Relaxed structures from a DFT study of the reaction SiH2I2* → SiH2I* + I* on Si-terminated tetragonal MoSi2(112) precovered with 5.6 I per nm²

They can include metastable forms and reference structures, such as a clean host or a free molecule. Learned potentials proposed many of the starting structures, and made any amorphous part.

A slab (I7Mo24Si60), relaxed in rev-vdW-DF2 with the first 48 atoms held:
91
Lattice="12.8556 0 0 -3.222 9.6417 0 0 0 27.5" pbc="T T F"
Si 3.178 3.18 6
Si 9.606 3.18 6
Si -0.039 6.394 6
Si 6.389 6.394 6
Si 3.172 9.608 6
Si 9.6 9.608 6
Si 5.609 2.397 6.673
Si 12.036 2.397 6.673
Si 2.392 5.611 6.673
Si 8.82 5.611 6.673
Si -0.825 8.825 6.673
Si 5.603 8.825 6.673
Mo 1.581 1.583 7.321
Mo 8.009 1.583 7.321
Mo 4.793 4.797 7.321
Mo 11.22 4.797 7.321
Mo 1.576 8.011 7.321
Mo 8.004 8.011 7.321
Si 3.982 0.769 7.968
Si 10.41 0.769 7.968
Si 0.765 3.983 7.968
Si 7.193 3.983 7.968
Si 3.977 7.197 7.968
Si 10.404 7.197 7.968
Si 3.196 3.199 8.641
Si 9.624 3.199 8.641
Si -0.02 6.413 8.641
Si 6.407 6.413 8.641
Si 3.191 9.627 8.641
Si 9.619 9.627 8.641
Mo 5.597 2.385 9.289
Mo 12.024 2.385 9.289
Mo 2.38 5.599 9.289
Mo 8.808 5.599 9.289
Mo -0.836 8.813 9.289
Mo 5.591 8.813 9.289
Si 1.57 1.571 9.937
Si 7.997 1.571 9.937
Si 4.781 4.785 9.937
Si 11.209 4.785 9.937
Si 1.564 7.999 9.937
Si 7.992 7.999 9.937
Si 4 0.787 10.609
Si 10.428 0.787 10.609
Si 0.784 4.001 10.609
Si 7.212 4.001 10.609
Si 3.995 7.215 10.609
Si 10.423 7.215 10.609
Mo 3.204 3.177 11.268
Mo 9.62 3.2 11.254
Mo -0.016 6.415 11.289
Mo 6.403 6.399 11.264
Mo 3.17 9.625 11.255
Mo 9.623 9.628 11.258
Si 5.585 2.397 11.903
Si 12.042 2.412 11.864
Si 8.827 5.607 11.856
Si -0.812 8.841 11.872
Si 5.605 8.825 11.861
Si 2.376 5.608 11.988
Si 8.061 1.589 12.606
Si 4.864 4.774 12.564
Si 1.558 1.586 12.74
Si 7.987 8.003 12.7
Si 11.19 4.787 12.781
Si 1.624 8.034 12.766
Mo 10.426 0.793 13.117
Mo 4.067 7.221 13.142
Mo 10.382 7.226 13.114
Mo 0.753 3.954 13.167
Mo 7.256 4.014 13.151
Mo 4.002 0.841 13.308
Si 3.124 3.208 13.819
Si -0.176 6.64 13.797
Si 3.285 9.509 13.817
Si 9.519 9.588 13.835
Si 9.607 3.141 13.851
Si 6.435 6.357 13.86
Si 6.126 2.155 14.377
Si 12.056 2.356 14.471
Si 8.932 5.605 14.476
Si 5.888 8.714 14.466
Si -1.071 8.998 14.487
Si 3.683 5.395 14.749
I 0.77 5.335 15.755
I 4.591 1.178 16.248
I 12.017 2.187 16.982
I 8.905 5.4 16.972
I -1.347 8.642 16.98
I 5.786 8.915 16.951
I 4.532 5.062 17.084
